Computed values

one Na atom on free-standing monolayer 1H-MoS2 with O in place of one S of the upper face by r2SCAN+rVV10 (remark: not checked against measurements) -> energy barrier for penetration through the sheet from above, measured from the landing site 7.76 eV, crossing barrier from the lower face to the upper face, with the landed adatom as initial state 7.36 eV
Ru single atom on pristine 1T-phase HfS<sub>2</sub> monolayer, free-standing by rev-vdW-DF2 on r2SCAN+rVV10 geometries (remark: not checked against measurements; assumes that the spin changes freely) -> penetration barrier through the sheet from the landing site 2.14 eV
single Pb atom on freestanding 1H-WSe<sub>2</sub> monolayer with an Se divacancy formed by removing the top and bottom Se atoms of one column by HSE06+rVV10 on r2SCAN+rVV10 geometries (remark: not checked against measurements) -> penetration barrier through the sheet from the landing site 3.31 eV
single Ta atom on freestanding monolayer h-BN with one N vacancy by r2SCAN+rVV10 (remark: not checked against measurements; a trap on the path costs more to leave; from below, a trap on the path costs more to leave; leaving the opening costs more) -> energy barrier for penetration through the sheet from above, measured from the landing site 2.05 eV, crossing barrier from the lower face to the upper face, with the landed adatom as initial state 2.06 eV
single Al atom on suspended pristine single-layer 1H-WSe<sub>2</sub>, 4% biaxial tension applied by RPBE on r2SCAN+rVV10 geometries (remark: not checked against measurements) -> penetration barrier through the sheet from the landing site 1.67 eV, out-of-plane migration barrier through the layer, starting at the deepest site 1.34 eV
single Ga atom on unsupported 1H-phase MoS<sub>2</sub> monolayer with one substitutional O at an upper-face S site by rev-vdW-DF2 on r2SCAN+rVV10 geometries (remark: not checked against measurements) -> energy barrier for penetration through the sheet from above, measured from the landing site 5.49 eV, crossing barrier from the lower face to the upper face, with the landed adatom as initial state 5.09 eV
one Li atom on free-standing pristine monolayer 1H-WS2 by rev-vdW-DF2 on r2SCAN+rVV10 geometries (remark: not checked against measurements) -> penetration barrier through the sheet from the landing site 4.75 eV
one Co atom on free-standing pristine graphene, at 2% biaxial tension by r2SCAN+rVV10 (remark: not checked against measurements; assumes that the spin changes freely) -> penetration barrier through the sheet from the landing site 6.63 eV
one Bi atom on free-standing monolayer 1H-MoS2 with two neighbouring S vacancies in the upper face by rev-vdW-DF2 on r2SCAN+rVV10 geometries (remark: not checked against measurements) -> energy barrier for penetration through the sheet from above, measured from the landing site 6.60 eV, crossing barrier from the lower face to the upper face, with the landed adatom as initial state 4.18 eV
single Ti atom on unsupported monolayer hexagonal BN with one B vacancy at 2% equibiaxial tensile strain by HSE06+rVV10 on r2SCAN+rVV10 geometries (remark: not checked against measurements; leaving the opening costs more) -> penetration barrier through the sheet from the landing site 0.97 eV
single Ag atom on unsupported 1H-phase WSe<sub>2</sub> monolayer with one substitutional O at an upper-face Se site by rev-vdW-DF2 on r2SCAN+rVV10 geometries (remark: not checked against measurements) -> energy barrier for penetration through the sheet from above, measured from the landing site 4.59 eV, crossing barrier from the lower face to the upper face, with the landed adatom as initial state 4.54 eV
single Y atom on freestanding 1H-MoS<sub>2</sub> monolayer with an S divacancy formed by removing the top and bottom S atoms of one column by HSE06+rVV10 on r2SCAN+rVV10 geometries (remark: not checked against measurements) -> penetration barrier through the sheet from the landing site 4.44 eV
GaSe monolayer, free-standing, with one top-side Se point vacancy and one Ca atom by RPBE on r2SCAN+rVV10 geometries (remark: not checked against measurements; from below, a trap on the path costs more to leave) -> energy barrier for penetration through the sheet from above, measured from the landing site 1.07 eV, crossing barrier from the lower face to the upper face, with the landed adatom as initial state 0.80 eV
Fe single atom on pristine 1T-phase PtSe<sub>2</sub> monolayer, free-standing by HSE06+rVV10 on r2SCAN+rVV10 geometries (remark: not checked against measurements; may not be converged; a trap on the path costs more to leave) -> penetration barrier through the sheet from the landing site 0.05 eV
h-BN monolayer, free-standing, with a 21.8° tilt grain boundary of 5- and 7-membered rings with like-atom N-N bonds, and one Pd atom by HSE06+rVV10 on r2SCAN+rVV10 geometries (remark: not checked against measurements) -> energy barrier for penetration through the sheet from above, measured from the landing site 3.94 eV, crossing barrier from the lower face to the upper face, with the landed adatom as initial state 3.93 eV
Sb single atom on divacancy-defective freestanding h-BN monolayer by r2SCAN+rVV10 (remark: not checked against measurements; leaving the opening costs more) -> penetration barrier through the sheet from the landing site 1.47 eV
one Ni atom on a perfect, vacancy-free 1H-MoSe<sub>2</sub> ML sheet (freestanding) by rev-vdW-DF2 on r2SCAN+rVV10 geometries (remark: not checked against measurements) -> penetration barrier through the sheet from the landing site 1.44 eV
one Pd adatom on free-standing monolayer 1H-MoS<sub>2</sub> with one Mo replaced by Nb by HSE06+rVV10 on r2SCAN+rVV10 geometries (remark: not checked against measurements) -> penetration barrier through the sheet from the landing site 4.89 eV
single Sr atom on free-standing graphene with an O-doped divacancy (4 rim C atoms replaced by O) by HSE06+rVV10 on r2SCAN+rVV10 geometries (remark: not checked against measurements; the highest hop lies on one face, not in the crossing) -> penetration barrier through the sheet from the landing site 1.52 eV
single W atom on freestanding 1H-MoS<sub>2</sub> monolayer with an S divacancy formed by removing the top and bottom S atoms of one column by HSE06+rVV10 on r2SCAN+rVV10 geometries (remark: not checked against measurements; leaving the opening costs more) -> penetration barrier through the sheet from the landing site 2.77 eV
single Cr atom on freestanding 1H-MoS<sub>2</sub> monolayer with an S divacancy formed by removing the top and bottom S atoms of one column by r2SCAN+rVV10 (remark: not checked against measurements; the top is a crossing of two electronic states; assumes that the spin changes freely) -> penetration barrier through the sheet from the landing site 3.16 eV
one iridium atom on an unsupported 1T-phase HfS<sub>2</sub> monolayer with one sulfur vacancy on the upper side by HSE06+rVV10 on r2SCAN+rVV10 geometries (remark: not checked against measurements) -> energy barrier for penetration through the sheet from above, measured from the landing site 1.72 eV, crossing barrier from the lower face to the upper face, with the landed adatom as initial state 1.69 eV
Ga adatom on free-standing tetravacancy graphene (missing one C and its 3 nearest neighbours) by RPBE on r2SCAN+rVV10 geometries (remark: not checked against measurements) -> penetration barrier through the sheet from the landing site 2.78 eV
single Fe atom on freestanding 1H-NbS<sub>2</sub> monolayer with an S divacancy formed by removing the top and bottom S atoms of one column by rev-vdW-DF2 (remark: not checked against measurements; assumes that the spin changes freely) -> penetration barrier through the sheet from the landing site 1.64 eV
one Mo atom on free-standing graphene with a single C vacancy under 6% biaxial tensile strain by RPBE on r2SCAN+rVV10 geometries (remark: not checked against measurements; leaving the opening costs more) -> penetration barrier through the sheet from the landing site 2.00 eV
Al single atom + V_Se(top) + V_Se(bottom), nearest pair, in free-standing 1T-HfSe<sub>2</sub> monolayer by rev-vdW-DF2 on r2SCAN+rVV10 geometries (remark: not checked against measurements; the empty opening is metastable) -> penetration barrier through the sheet from the landing site 0.52 eV
single K atom on a pristine graphene monolayer without a substrate by r2SCAN+rVV10 (remark: not checked against measurements; assumes that the spin changes freely) -> penetration barrier through the sheet from the landing site 16.15 eV
isolated Ni atom on defective free-standing ML 1H-TaS<sub>2</sub> (one V_S, upper S sublayer) by RPBE on rev-vdW-DF2 geometries (remark: not checked against measurements) -> energy barrier for penetration through the sheet from above, measured from the landing site 2.03 eV, crossing barrier from the lower face to the upper face, with the landed adatom as initial state 2.22 eV, out-of-plane migration barrier through the layer, starting at the deepest site 2.22 eV
single In atom on free-standing pristine h-BN monolayer by HSE06+rVV10 on r2SCAN+rVV10 geometries (remark: not checked against measurements) -> penetration barrier through the sheet from the landing site 9.28 eV
single Rh atom on unsupported 1H-phase MoSe<sub>2</sub> monolayer with one Mo atom removed by RPBE on r2SCAN+rVV10 geometries (remark: not checked against measurements; a trap on the path costs more to leave; leaving the opening costs more) -> penetration barrier through the sheet from the landing site 0.33 eV
single Ru atom on unsupported 1H-phase WS<sub>2</sub> monolayer with one W atom removed by r2SCAN+rVV10 (remark: not checked against measurements; a trap on the path costs more to leave; leaving the opening costs more) -> penetration barrier through the sheet from the landing site 0.14 eV
single Na atom on free-standing graphene with an O-doped divacancy (4 rim C atoms replaced by O) by r2SCAN+rVV10 (remark: not checked against measurements) -> penetration barrier through the sheet from the landing site 0.97 eV